DFT results

BrEu2P(10-10) (R-3m) (film 7.3 angstroms in thickness) was studied in HSE06, where its density of states within about 0.2 eV of the Fermi level equals 0.167 states/eV per atom, its spin polarisation near the Fermi level equals 100 % and its largest spin moment on one atom equals 7.000 μB. Within HSE06+D3(BJ), a free-standing 2D crystal of NbPtS8Sn2 (P2/m) (2L) (remark: doubtful) is found to have a density of states within about 0.2 eV of the Fermi level of 0.203 states/eV per atom. Ba5Ca(010) (Amm2) (film 6.4 angstroms in thickness) was studied in LDA (remark: doubtful: the cells may differ in a second way, such as a distortion that only some of them made, so their differences needn't come from the stated change), where its density of states within about 0.2 eV of the Fermi level equals 0.891 states/eV per atom. Ag4Cu(110) (C2/c) (film 8.7 angstroms in thickness) was studied in vdW-DF (remark: doubtful), where its density of states within about 0.2 eV of the Fermi level equals 0.319 states/eV per atom. Within r2SCAN, Al2BaPt2(100) (P4/nmm) (film 6.6 angstroms in thickness) (remark: doubtful) is found to have a density of states within about 0.2 eV of the Fermi level of 0.351 states/eV per atom. Pd2Pt4V(110) (C2/m) (film 7.0 angstroms in thickness) was studied in optPBE-vdW, where its density of states within about 0.2 eV of the Fermi level equals 0.660 states/eV per atom. CaGa2Pt2Sc(11-20) (P-3m1) (film 8.7 angstroms in thickness) was studied in r2SCAN, where its density of states within about 0.2 eV of the Fermi level equals 0.620 states/eV per atom. Pt3Ru(110) (P4/mmm) (film 9.7 angstroms in thickness) was studied in r²SCAN+SOC (remark: doubtful), where its density of states within about 0.2 eV of the Fermi level equals 1.198 states/eV per atom. AuCu2In4(100) (C2/m) (film 10.7 angstroms in thickness) was studied in HSE06 (remark: doubtful), where its density of states within about 0.2 eV of the Fermi level equals 0.369 states/eV per atom. Within r²SCAN+SOC, IrNbTaTi(110) (F-43m) (film 6.7 angstroms in thickness) is found to have a density of states within about 0.2 eV of the Fermi level of 1.039 states/eV per atom. Within mBEEF, a (101) slab of Rh2SnY3 (ca. 10 Å thick, in the ordered crystal's own setting, outermost Rh sites occupied by Ir) is found to have a density of states within about 0.2 eV of the Fermi level of 0.620 states/eV per atom. The (11-20) surface of Mn2Co2SiGe (P-6m2) (6.0 Å film) was studied in PBEsol, where its density of states within about 0.2 eV of the Fermi level equals 0.945 states/eV per atom, its spin polarisation near the Fermi level equals -10.21 % and its largest spin moment on one atom equals 2.655 μB. NbSi6TaW (Fmm2) was studied in PBEsol, where its density of states within about 0.2 eV of the Fermi level equals 0.263 states/eV per atom, its shear modulus (Hill average) equals 164.8 GPa, its Young's modulus (Hill average) equals 388.7 GPa, its Poisson's ratio (Hill average) equals 0.180, its longitudinal speed of sound in a polycrystal equals 7.164 km/s and its transverse speed of sound in a polycrystal equals 4.477 km/s. Within PBEsol, C14 Laves phase GdOs2(10-10) (film 9.1 angstroms in thickness) is found to have a density of states within about 0.2 eV of the Fermi level of 1.296 states/eV per atom, a spin polarisation near the Fermi level of 3.11 % and a largest spin moment on one atom of 7.033 μB. A (11-20) film of RbTeF6 (about 8 Å thick (on the ordered crystal's own axes), with Br for the outermost F) was studied in HSE06, where its density of states within about 0.2 eV of the Fermi level equals 0.098 states/eV per atom. Within r2SCAN, the (110) surface of Pt2Ni3 (I4/mmm) (7.6 Å film) is found to have a density of states within about 0.2 eV of the Fermi level of 1.067 states/eV per atom, a spin polarisation near the Fermi level of -54.78 % and a largest spin moment on one atom of 1.033 μB. Cu4Ni2Sc(101) (I4/mmm) (film 3.7 angstroms in thickness) was studied in HSE06, where its density of states within about 0.2 eV of the Fermi level equals 0.303 states/eV per atom. Within HSE06, a (10-10) slab of Al3Co2Hf3Rh (ca. 12 Å thick, in the ordered crystal's own setting, outermost Hf sites occupied by Nb) is found to have a density of states within about 0.2 eV of the Fermi level of 0.507 states/eV per atom. Ge2Ru3Ta(101) (P4/mmm) (film 11.4 angstroms in thickness) was studied in HSE06, where its density of states within about 0.2 eV of the Fermi level equals 0.330 states/eV per atom. Within mBEEF, AlB2-type vanadium diboride (P6/mmm) is found to have a density of states within about 0.2 eV of the Fermi level of 0.383 states/eV per atom and a mean Fermi velocity of 5.009 10⁵ m/s. CaHg2(11-20) (P6/mmm) (film 12.2 angstroms in thickness) was studied in r2SCAN (remark: doubtful), where its density of states within about 0.2 eV of the Fermi level equals 0.584 states/eV per atom. Co3CuNb2(010) (Ama2) (film 12.3 angstroms in thickness) was studied in HSE06, where its density of states within about 0.2 eV of the Fermi level equals 0.442 states/eV per atom, its spin polarisation near the Fermi level equals 7.23 % and its largest spin moment on one atom equals 2.163 μB. Within PBEsol, the (11-20) surface of LaScSe2 (R-3m) (7.9 Å film) is found to have a density of states within about 0.2 eV of the Fermi level of 0.704 states/eV per atom. Within r2SCAN, Nb2Ru5Ti3 (P2/m) is found to have a density of states within about 0.2 eV of the Fermi level of 0.621 states/eV per atom.